DFT results

Task: estimate the PET-MAD-S 1.6 (machine-learned potential) result for tetragonal LiZr5 (P4/mmm, #123).
Answer: c11 114.2 GPa, c12 30.07 GPa, c13 57.49 GPa, c33 73.12 GPa and c44 40.88 GPa

Q: What does PBEsol give for InAlGe2 (P4/mmm) (remark: doubtful: the cell is unstable against strain in DFT)?
A: The c11 is 35.68 GPa, the c12 is 67.31 GPa, the c13 is 50.47 GPa, the c33 is 62.24 GPa and the c44 is 17.53 GPa.

Q: What does MACE-MPA-0 (machine-learned potential) give for tetragonal ZnLaGe3 (I-4m2, #119) (remark: doubtful: it relaxed to a cell whose proportions differ from the given one's by over 8%)?
A: The c11 is 67.77 GPa, the c12 is 57.11 GPa, the c13 is 61.68 GPa, the c33 is 84.43 GPa and the c44 is -31.17 GPa.

Task: estimate the EAM (force field) result for tetragonal Cu2AlTi (P4/nmm, #129) (remark: doubtful: it relaxed to a cell whose proportions differ from the given one's by over 8%).
Answer: c11 67.51 GPa, c12 83.71 GPa, c13 75.38 GPa, c33 96.96 GPa and c44 49.57 GPa

Q: What does SOGGA give for tetragonal SnCaN2 (I-42d, #122) (remark: doubtful: the cell is unstable against strain in DFT)?
A: The c11 is 249.8 GPa, the c12 is 69.61 GPa, the c13 is 78.46 GPa, the c33 is 71.43 GPa and the c44 is 55.82 GPa.

Q: What does MACE-MPA-0 (machine-learned potential) give for rhombohedral Pt3Si2 (R-3m, #166)?
A: The c11 is 216.6 GPa, the c12 is 193.5 GPa, the c13 is 108.8 GPa, the c33 is 249.0 GPa and the c44 is -117.5 GPa.

Task: estimate the PBEsol result for tetragonal Sc2CaSe4 (I422, #97) (remark: doubtful: the cell is unstable against strain in DFT).
Answer: c11 42.90 GPa, c12 21.43 GPa, c13 12.98 GPa, c33 117.4 GPa and c44 -17.75 GPa

Task: estimate the PBEsol result for cubic CdBr2 (cadmium dibromide) (Fm-3m, #225) (remark: doubtful: the cell is unstable against strain in DFT).
Answer: c11 109.6 GPa, c12 15.43 GPa and c44 -16.91 GPa

Q: What does PBEsol give for tetragonal Ru3W5 (P4/mmm, #123) (remark: doubtful: the cell is unstable against strain in DFT)?
A: The c11 is 279.5 GPa, the c12 is 371.2 GPa, the c13 is 278.1 GPa, the c33 is 343.0 GPa and the c44 is 110.1 GPa.

Q: What does EAM (force field) give for tetragonal Al2AgZr2 (P4/mbm, #127) (remark: doubtful: it relaxed to a cell whose proportions differ from the given one's by over 8%)?
A: The c11 is 88.76 GPa, the c12 is 94.36 GPa, the c13 is 98.28 GPa, the c33 is 114.0 GPa and the c44 is 40.89 GPa.

Q: What does PBEsol give for tetragonal InLa2Ca (P4/mmm, #123) (remark: doubtful: the cell is unstable against strain in DFT)?
A: The c11 is 22.84 GPa, the c12 is 65.53 GPa, the c13 is 26.47 GPa, the c33 is 40.07 GPa and the c44 is 25.80 GPa.

Q: What does PET-OMAD-S (machine-learned potential) give for tetragonal SnCd3Se4 (I-42m, #121) (remark: doubtful: the cell is unstable against strain in DFT)?
A: The c11 is 55.59 GPa, the c12 is 46.98 GPa, the c13 is 45.99 GPa, the c33 is 55.83 GPa and the c44 is -7.72 GPa.

Task: estimate the PBEsol result for rhombohedral ZnPb3Se2Te2 (R3m, #160) (remark: doubtful: the cell is unstable against strain in DFT).
Answer: c11 -410.4 GPa, c12 508.1 GPa, c13 27.97 GPa, c33 52.86 GPa and c44 -476.0 GPa

Q: What does PET-OMat-S (machine-learned potential) give for tetragonal GaPt2Si (P4/mmm, #123)?
A: The c11 is 177.2 GPa, the c12 is 169.7 GPa, the c13 is 118.3 GPa, the c33 is 153.9 GPa and the c44 is -95.41 GPa.

Q: What does vdW-DF2 give for tetragonal CuCa2O2F2 (I4/mmm, #139) (remark: doubtful: the cell is unstable against strain in DFT)?
A: The c11 is 181.0 GPa, the c12 is 59.04 GPa, the c13 is 43.31 GPa, the c33 is 190.3 GPa and the c44 is -104.2 GPa.

Task: estimate the EAM (force field) result for hexagonal AlPdZr (P6_3/mmc, #194).
Answer: c11 165.2 GPa, c12 143.4 GPa, c13 73.60 GPa, c33 222.5 GPa and c44 -2.21 GPa